Calculated properties

NbRuRhCo in Pmmm, #47, +4.5% equibiaxial strain in (001)
functional: DFT-LDA
density of states within about 0.2 eV of the Fermi energy: 1.036 states/eV per atom
⟨vF⟩: 3.539 10⁵ m/s

TlIn2 in P6/mmm, #191
functional: vdW-DF-cx
density of states within about 0.2 eV of the Fermi energy: 0.475 states/eV per atom
⟨vF⟩: 10.63 10⁵ m/s

Zr4VC5 in R-3m, -0.75% biaxial strain in the (0001) plane
functional: DFT (PBEsol)
density of states within about 0.2 eV of the Fermi energy: 0.301 states/eV per atom
strain energy: 2.224 meV/atom
average in-plane stress (σxx + σyy)/2 (tensile > 0): -3.928 GPa

FeCo2Mn in Pmmm, on the lattice of FeCo2Pt
functional: DFT (PBE)
density of states within about 0.2 eV of the Fermi energy: 1.397 states/eV per atom
⟨vF⟩: 2.214 10⁵ m/s
spin polarization around the Fermi energy: -15.42 %
maximum local spin moment: 2.985 μ_B

Bi2RuCoO6 in C2/m, at 3 GPa
functional: r2SCAN meta-GGA
remark: doubtful
density of states within about 0.2 eV of the Fermi energy: 0.182 states/eV per atom
spin polarization around the Fermi energy: -41.85 %
maximum local spin moment: 2.440 μ_B

NiSbSe4 in P2/m
functional: revPBE
density of states within about 0.2 eV of the Fermi energy: 0.534 states/eV per atom

RuO2 in P42/mnm, -2.4% biaxial strain in the (001) plane
functional: DFT (PBE)
density of states within about 0.2 eV of the Fermi energy: 0.515 states/eV per atom

NbCd in Pmma, #51
functional: DFT (PBE)
density of states within about 0.2 eV of the Fermi energy: 0.810 states/eV per atom
⟨vF⟩: 3.644 10⁵ m/s

strontium stannate in P3m1, #156, at the lattice parameters of SrCeO3
functional: DFT (PBEsol)
remark: doubtful
density of states within about 0.2 eV of the Fermi energy: 0.026 states/eV per atom

InAlO3 in Pm-3m, #221, at 6 GPa
functional: PBE+D3(BJ)
density of states within about 0.2 eV of the Fermi energy: 0.227 states/eV per atom

TiMoCo in Ima2, #46
functional: r2SCAN meta-GGA
density of states within about 0.2 eV of the Fermi energy: 0.991 states/eV per atom

SnSi2Ge3 in P3m1, #156, -0.5% equibiaxial strain in (0001)
functional: optB88-vdW
density of states within about 0.2 eV of the Fermi energy: 0.041 states/eV per atom